DFT results

bare monoclinic HfO2(001), ordered monolayer of the thiol C11H22S (R-SH → RS* + H*, R = undec-10-enyl, H* on a surface anion), 2.53 molecules per nm², 2 per cell / r2SCAN+rVV10 on rev-vdW-DF2 geometries (remark: this kind of calculation missed its lab check; such changes were mostly too negative; the surface may rebuild to a lower form; includes a rearrangement of the surface) / change in work function after coating, taken as the vacuum-level step with band bending neglected: -0.44 eV
hexagonal La2O3 (P-3m1), Si on La's site next to a vacancy of La, charge -1, spin 1/2, about C1 symmetry, nucleus: La with 7 O at 2.35 to 2.67 Å, 2.49 Å from the atom with the most spin, mean of 2 alike / HSE06 (remark: this charge is never the stable one; the isotropic part lacks core polarization) / isotropic HFCC for lanthanum-139: -29.8 MHz / ¹³⁹La dipolar hyperfine term A_dip (A∥ = A_iso + 2A_dip): 1.84 MHz
Si-substituted InSb (F-43m, 1.56% Si occupancy on the In site, 2.3×10²⁰ cm⁻³), periodic array of neutral dopants, at the undoped r2SCAN+rVV10 lattice, no spin-orbit coupling / TASK on r2SCAN geometries (remark: the same calculation in HSE06 missed its lab check) / shift of the absorption onset to higher energy on filling the rigid bands of the undoped host with as many electrons: 0.963 eV / electron effective mass from the plasma frequency (undoped host, rigid bands, same n): 0.175 m_e / ħω_p (unscreened, undoped host in the RBA, equal electron density): 1.33 eV
clean ZrN(100), ordered monolayer of the carboxylic acid C19H38O2 (R-COOH → RCOO* + ½ H2, R = octadecyl), 3.82 molecules per nm², 2 per cell / BEEF-vdW on rev-vdW-DF2 geometries (remark: this kind of calculation missed its lab check; such changes were mostly too negative) / work function shift ΔΦ on coating: 0.25 eV
hydroxylated cubic bixbyite In₂O₃(111) with 3.4 bridging OH groups per nm², reaction O-SnBr3* + H2O → O-SnBr2(OH)* + HBr (co-reactant's ligand exchange; following O-H* + SnBr4 → O-SnBr3* + HBr; the grafted Sn is bonded to one O and one OH of the surface), 1.78 nm² cell / r2SCAN+rVV10 / bond distance of the new Sn-O bond in the product state: 2.00 Å
amorphous In-Ga-Zn-O (In:Ga:Zn = 3:2:1), O atom (bonded to 3 Ga; 3.71 Å from the defect) at interstitial H (charge -1; as a hydroxyl; nearest metals Ga at 2.6 Å, Ga at 2.6 Å, In at 2.6 Å, Ga at 2.6 Å and In at 2.7 Å) / r²SCAN (remark: such values missed their lab check; a learned potential made the glass; it may ionize in a larger cell; metals trap two of the electrons, and in HSE06 such forms are almost never as stable as charge +1) / ¹⁷O C_Q: 6.28 MHz / asymmetry parameter of the nuclear quadrupole interaction: 0.25
Al(CH₃)₂ClI_ads + Cu_ads → Al(CH₃)ClI_ads + Cu(CH₃)_ads on the θ-CuAl₂(101) surface terminated by both Al and Cu / optB88-vdW//rev-vdW-DF2 (remark: this method puts whole depositions too far uphill) / reaction energy for separately adsorbed reactants and products: -0.01 eV
interstitial H in amorphous In-Sn-Zn-O with an In:Sn:Zn atomic ratio of 4:1:1, 150-atom sample no. 1 / r2SCAN + transition-state theory (remark: a learned potential made the glass; the activation energy is too high, to judge by measurements on In-Ga-Zn oxides) / activation energy of the defect's diffusivity at charge +1, 100 to 400 °C: 0.98 eV / log10 of the diffusion prefactor in cm²/s (charge +1, 100 to 400 °C): -1.7